DFT results

Q: What does EV93 give for a (11-20) film of MgCN2 (about 8 Å thick)?
A: The calculated bandgap is 3.2 eV.

Q: What does HSE12 give for orthorhombic YNiGa (space group Pnma)?
A: The calculated bandgap is 0.0 eV.

Task: estimate the HSE06 result for a (100)-oriented tetragonal Ni<sub>4</sub>Cu<sub>3</sub> surface (space group I4/mmm) (3.7 Å thick film).
Answer: calculated bandgap 0.0 eV

Q: What does HSE06 give for orthorhombic Au<sub>3</sub>Ag<sub>2</sub>In (space group Pmmn)?
A: The calculated bandgap is 0.0 eV.

Q: What does HSE06 give for monoclinic CuPtNi<sub>2</sub>Al<sub>4</sub> (space group C2/m)?
A: The calculated bandgap is 0.0 eV.

Task: estimate the HSE06 result for orthorhombic Rb<sub>3</sub>KNa<sub>2</sub>Li<sub>2</sub>Te<sub>4</sub> (space group Fmm2).
Answer: calculated bandgap 2.9 eV

Q: What does optPBE-vdW give for a (10-11)-oriented trigonal ZnBi<sub>2</sub>O<sub>6</sub> surface (space group P-31m) (9.7 Å thick film)?
A: The calculated bandgap is 0.3 eV.
Experiment gives ZnBi2O6 (P42/mnm) a band gap of 1.8 eV (approximate, n-type conducting).

Q: What does HSE06 give for a (100)-oriented tetragonal CsCl<sub>2</sub> surface (space group I4/mmm) (9.4 Å thick film)?
A: The calculated bandgap is 3.5 eV.

Task: estimate the RS-DDH result for Rb5CuO2Te (space group P4/mmm).
Answer: calculated bandgap 3.1 eV

Q: What does HISS give for a (100)-oriented tetragonal SrMg<sub>2</sub>Rh<sub>2</sub> surface (space group P4/mbm) (7.8 Å thick film)?
A: The calculated bandgap is 0.0 eV.

Task: estimate the LDA result for a (10-11)-oriented hexagonal YbHg<sub>2</sub> surface (space group P6/mmm) (10.6 Å thick film) (remark: 4f levels left out).
Answer: calculated bandgap 0.0 eV

Task: estimate the HSE06 result for BaPbHfZrO6 (space group Cm).
Answer: calculated bandgap 4.9 eV